crystal, space group, case, functional, remark, result
TiP₄O₁₂, No. 60, -, r²SCAN, -, electron mass (along c) 12 m_e; electron mass (along a) 16 m_e; electron mass (along b) 41 m_e
SrMg9Cu3, C2/m, -, r²SCAN, -, resistivity times mean free path along worst axis 16.1 ×10⁻¹⁶ Ω m²
NpSe₄Cl₆, No. 2, -, r2SCAN+rVV10, -, "electrons per atom (filled shells, Np 6d) 2.1; electrons per atom (filled shells, Np 5f) 3.8; band centre from the valence band top (filled shells, Np 5f) -0.70 eV; electrons per atom (filled shells, Se 4p) 3.6; electrons per atom (filled shells, Cl 3p) 5.4; band centre from the valence band top (filled shells, Cl 3p) -2.23 eV"
BaZnAlGe2, I-4m2, -, r²SCAN, -, mean interband ε2 from 800 to 2500 nm 15
MoFe3Ir12, P4/mmm, -, r²SCAN, -, nearest neighbours (Fe–Ir) 2.66 Å; nearest neighbours (Ir–Ir) 2.69 Å; nearest neighbours (Mo–Ir) 2.70 Å
Ga₂TiF₈, No. 12, -, r2SCAN+U, elastically unstable, elastic constant (C46) -10.6 GPa
Sr₄Rh₂Zn₃, No. 12, -, r²SCAN, -, elastic constant (C11) 54.2 GPa; elastic constant (C12) 29.3 GPa; elastic constant (C13) 21.0 GPa; elastic constant (C22) 72.8 GPa; elastic constant (C23) 18.5 GPa; elastic constant (C33) 47.3 GPa
K₄Mn₃F₁₂, No. 141, -, HSE, -, sizes of the largest moments within atomic spheres (Mn) 4.20 μB
Ca₂Rh₃CuGe₄, No. 115, -, r²SCAN, -, resistivity times mean free path along worst axis 27.8 ×10⁻¹⁶ Ω m²
Ag6Se2F, C2/m, -, r²SCAN, -, field gradient Vzz (Se) 10.9 ×10²¹ V/m²; field gradient's asymmetry (Se) 0.69; field gradient Vzz (F) -5.67 ×10²¹ V/m²; field gradient's asymmetry (F) 0.26
LaPtPO, No. 129, -, r²SCAN, -, plasma frequency 4.38 eV; rms Fermi velocity 6.48 ×10⁵ m/s; resistivity times mean free path 16.7 ×10⁻¹⁶ Ω m²; lowest plasma frequency 0.49 eV; highest plasma frequency 5.35 eV; resistivity times mean free path along best axis 11.2 ×10⁻¹⁶ Ω m²
Ti₂SbN, No. 194, Mössbauer signal from 121Sb nuclei, r²SCAN, -, isomer shift against InSb (Sb) 0.23 mm/s; quadrupole coupling (Sb) 9.55 mm/s; field gradient Vzz (Sb) -21.8 ×10²¹ V/m²; field gradient's asymmetry (Sb) 0.00